Q: What does Quantum ESPRESSO (B86bPBE-XDM) give for the CBr2(CN)2 system under study?
A: The lattice energy is 59.5 kJ/mol and the volume per mole of formula units is 89.0 cm³/mol.